Computed values

According to r2SCAN+rVV10, a single Mn adatom on TiN(111), with a full layer of F in the places of the next N (unreacted with the surface) (remark: this method missed its lab check; an idealized termination) has an adsorption energy relative to the isolated gas-phase atom (positive = exothermic) of 0.15 eV.
At the HSE06+D3(BJ)//r2SCAN+rVV10 level, a single Nb adatom on hydroxylated monoclinic HfO2(-111), with 2.3 terminal OH and 2.3 bridging OH per nm² (without surface reaction) (remark: the same calculation in r2SCAN+rVV10 missed its lab check) shows an adsorption energy relative to the isolated gas-phase atom (positive = exothermic) of 2.80 eV.
According to r2SCAN+rVV10, a single Re adatom on α-cristobalite SiO2(101) with 2.4 OSiMe3 and 2.4 OH per nm² (without surface reaction) (remark: this method missed its lab check; an atom lies within the surface; rests on an intact structure that is metastable against reacting with the surface) has an adsorption energy relative to the isolated gas-phase atom (positive = exothermic) of 0.44 eV.
According to r2SCAN+rVV10, an Ag monomer on bare RuAl(110) (without surface reaction) (remark: this method missed its lab check; the program warned about an electronic state; the slab's magnetism may be an artefact) has an adsorption energy relative to the isolated gas-phase atom (positive = exothermic) of 2.78 eV.